Calculations on polar orthorhombic (Pca21) Hf0.5Zr0.5O2 with Mg on 3.12% of the cation sites and compensating vacancies on 1.56% of the O sites ((001) film at -1% biaxial strain, one quasi-random Zr16Hf15MgO63 cell, single domain, axis 1 the long one and 3 along the polarization as counted from fluorite) with LDA (remark: not checked against measurements) yield a d33,f along the film normal of -2.81 pm/V.
With CCSD(T)//ωB97X-D3(BJ), we obtain for the gas-phase dissociative ionization e⁻ + AlMe(SH) → AlMe + SH⁺ + 2 e⁻ (remark: not checked against measurements) a thermochemical threshold at 0 K of 12.86 eV.
With r²SCAN+rVV10, we obtain for Si(100)-(2×1) with one F on each dimer atom and adsorbed H2S (coverage 0.85 per nm², intact) a surface preparation energy (distortion to the adsorption geometry) of 0.06 eV, an E_def(adsorbate) of 0.00 eV, an interaction energy of adsorbate and substrate frozen in their adsorbed geometries of -0.39 eV, a nonlocal dispersion contribution to the adsorption energy of -0.14 eV, a ZPE change on adsorption of 0.06 eV and a maximum harmonic frequency of the adsorbate of 2715 cm-1.
With r2SCAN, we obtain for polar orthorhombic HfO2 (space group Pca2₁) ((011) film at +2% biaxial strain, lowest unconstrained path found for polarization reversal in 32 formula units) (remark: not checked against measurements) a ΔE_sw (switching barrier) of 29.3 meV per formula unit.
Calculations on the gas-phase reaction Al(iPr-amd)Cl2 → AlHCl2 + CH3CH(CH3)NC(CH3)NC(CH3)CH3 (iPr-amd: N,N'-diisopropylacetamidinate) with r²SCAN+rVV10//PBE0-D3(BJ) (remark: the same calculation in ωB97M-V missed its lab check on main-group barriers; the saddle lies below the separated products; a bond opens before this saddle, over an unknown barrier) yield a ΔH‡(298 K), single step of 170.6 kJ mol⁻¹.
Calculations on a gallium monovacancy in gallium nitride (GaN) (charge -1, spin 1, about Cs symmetry, nucleus: N with 3 Ga at 1.92 to 1.93 Å, with the most spin, mean of 2 alike) with HSE06 yield a p contribution to the site's PAW-sphere spin magnetisation of 0.536 electrons.
Calculations on a Ga atom (bonded to 4 O at 1.80 to 1.89 Å) in amorphous InGaZnO4 (cooled at 3 K/ps) (defect-free, quenched sample 1) with HSE06 on r²SCAN geometries (remark: such values missed their lab check; a learned potential made the glass) yield a ⁷¹Ga C_Q of -27.2 MHz.
With RPBE//rev-vdW-DF2, we obtain for Mo(cyclo[CCHCHCHCHCH]) adsorbed on Si-terminated Mo5Si3(110) (remark: the same calculation in rev-vdW-DF2 missed its lab check) a formation energy w.r.t. Mo(s) + CH4(g) + H2(g) of 8.01 eV.
Calculations on a free-standing (101)-cut membrane of rutile-structured GeO2 (P42/mnm) comprising 6 cationic layers (2×1 cell, with 2 HCl taken up on each face per 46 Å² cell) with r²SCAN+rVV10 (remark: not checked against measurements) yield a surface stress f_xx (x along the 8.81 Å cell edge, tensile > 0) of -0.47 N/m, a diagonal component of the surface stress tensor perpendicular to the 8.81 Å lattice vector (tension taken as positive) of 1.50 N/m and a shear surface stress abs(f_12) (axis 1 along the 8.81 Å lattice vector) of 0.00 N/m.
Calculations on an unsupported 8-cation-layer Hf0.5Zr0.5O2 (100) slab cleaved from the tetragonal P42/nmc phase (indexed on a 3.6 × 3.6 × 5.2 Å cell, Hf and Zr in alternate planes, with 1 H2O taken up on each face per 37 Å² cell) with r²SCAN+rVV10 (remark: not checked against measurements; it may have no barrier to the lower form; sensitive to the arrangement of H; only metastable) yield an eff. coordination no., cation layer 1 from the higher-vacuum-level side of 5.7, an eff. coordination no., cation layer 2 from the higher-vacuum-level side of 6.3, an eff. coordination no., cation layer 3 from the higher-vacuum-level side of 7.1, an eff. coordination no., cation layer 4 from the higher-vacuum-level side of 6.8, an eff. coordination no., cation layer 5 from the higher-vacuum-level side of 7.0 and an eff. coordination no., cation layer 6 from the higher-vacuum-level side of 6.6.
With rev-vdW-DF2, we obtain for the band of the O-H stretch of OH bonded to Si (one mode per cell) at the reacting site before the step O-H* + HfCl4 → O-HfCl3* + HCl on dried amorphous SiO2 surface exposing strained silicon atoms and bearing 1.4 free OH groups per square nanometer (1.5 nm² cell) (remark: one small patch, and a learned potential made the glass) a mean length of the bonds involved in the stretch of 0.970 angstrom.
With PBE0-D3(BJ)//ωB97X-D3(BJ), we obtain for the bimolecular gas-phase exchange PtCl2(CO)2 + SiH2I2 → PtClI(CO)2 + SiH2ClI (remark: not checked against measurements) a 298 K reaction enthalpy of -48.8 kJ mol⁻¹.
With RPBE on r²SCAN+rVV10 geometries, we obtain for a shorted FeCAP made of (001)-oriented Pca21 Hf0.5Zr0.5O2 and W(110) electrodes (8 cation planes thick, ordered alloy, bcc W strained to fit the film, abrupt single-domain model, polarization counted from cubic fluorite, with W in place of all the outermost cations and 1 O added for each outermost cation at its top interface) (remark: not checked against measurements; such voltages were far off in lab checks, mostly with the wrong sign) a V_built-in (top-electrode minus bottom-electrode electron barrier, zero electric displacement) of 0.03 V.
With PBE0-D3(BJ)/SMD//B3LYP-D4 with no outer waters, we obtain for the aqueous conversion of [Fe(C4H3O6)(H2O)3] (octahedral, sextet, ligand bound by 1 alcohol O and 2 carboxyl O, protonated at alcohol O) to [Fe(C4H3O6)(H2O)4] (octahedral, sextet, ligand bound by 1 alcohol O and 1 carboxyl O, protonated at alcohol O) (balanced by liquid water; ligand, in any protonation state: L-tartrate) (remark: not checked against measurements) a standard-state Gibbs free energy change (25 °C) of 15.7 kJ mol⁻¹.
Calculations on RuAl (space group Pm-3m) with r²SCAN + defect scattering theory (remark: not checked against measurements) yield a residual resistivity per at.% excess Ru in the dilute limit, with Ru_Al antisite defects of 6.11 μΩ·cm and a residual resistivity per at.% excess Al in the dilute limit, with Al_Ru antisite defects of 7.15 μΩ·cm.
With PBE0-D3(BJ)//ωB97X-D3(BJ), we obtain for the gas-phase dissociative ionization e⁻ + OsI3 → OsI2 + I⁺ + 2 e⁻ (remark: not checked against measurements; includes a large, rough spin-orbit shift) a thermochemical threshold at 0 K of 12.63 eV.